Computed values

Within MS2, ZrMoN2 (P-6m2) is found to have a density of states within about 0.2 eV of the Fermi energy of 0.452 states/eV per atom and a Fermi-surface average of v$_{F}$ of 2.597 10⁵ m/s.

Within r2SCAN+rVV10, trigonal Ir$_{3}$Co$_{7}$ (P3m1) (at 10 GPa) is found to have a density of states within about 0.2 eV of the Fermi energy of 0.847 states/eV per atom, a spin polarization near the Fermi level of -37.24 % and a highest spin moment of any atom of 1.977 μB.

hexagonal ScNbInC (P6$_{3}$mc) was studied in r2SCAN, where its density of states within about 0.2 eV of the Fermi energy equals 0.300 states/eV per atom.

Within TPSS, tetragonal ordered Nb$_{0.5}$Ta$_{0.5}$C (P4/mmm) is found to have a density of states within about 0.2 eV of the Fermi energy of 0.340 states/eV per atom and a Fermi-surface average of v$_{F}$ of 8.564 10⁵ m/s.

Within PBE, tetragonal FePtNi$_{6}$ (P4/mmm) (+3% uniaxial strain along [100]) is found to have a density of states within about 0.2 eV of the Fermi energy of 1.225 states/eV per atom, a spin polarization near the Fermi level of -62.73 % and a highest spin moment of any atom of 2.828 μB.

Within PBEsol, orthorhombic ZrCoH$_{3}$ (Cmcm) is found to have a density of states within about 0.2 eV of the Fermi energy of 0.445 states/eV per atom, a spin polarization near the Fermi level of 4.31 % and a highest spin moment of any atom of 0.423 μB.

hexagonal SiNiGe (P6$_{3}$/mmc) was studied in PBE, where its density of states within about 0.2 eV of the Fermi energy equals 0.780 states/eV per atom.

D022 TiAl$_{3}$ was studied in PBE, where its density of states within about 0.2 eV of the Fermi energy equals 0.418 states/eV per atom and its Fermi-surface average of v$_{F}$ equals 4.730 10⁵ m/s.

tetragonal PrBi$_{2}$O$_{4}$Br (P4/mmm) was studied in PBEsol, where its density of states within about 0.2 eV of the Fermi energy equals 1.051 states/eV per atom, its spin polarization near the Fermi level equals 97.12 % and its highest spin moment of any atom equals 1.758 μB.

Within PBEsol, β-NiMn (on the lattice of NiTi) is found to have a density of states within about 0.2 eV of the Fermi energy of 0.749 states/eV per atom, a Fermi-surface average of v$_{F}$ of 3.358 10⁵ m/s, a spin polarization near the Fermi level of -55.42 % and a highest spin moment of any atom of 3.530 μB.

A two-dimensional (2D) nanosheet of TiSe$_{2}$ (-2% biaxial strain in its plane) was studied in GFN1-xTB (tight binding), where its density of states within about 0.2 eV of the Fermi energy equals 0.572 states/eV per atom, its strain energy E$_{s}$ equals 3.792 meV/atom and its mean normal membrane stress (tension positive) equals -0.811 N/m.

A sheet of Nb2CS2 (+3% uniaxial strain along a shortest lattice vector) was studied in LDA, where its density of states within about 0.2 eV of the Fermi energy equals 0.290 states/eV per atom, its strain energy E$_{s}$ equals 9.928 meV/atom and its uniaxial stress as force per unit width (positive for tension) equals 6.151 N/m.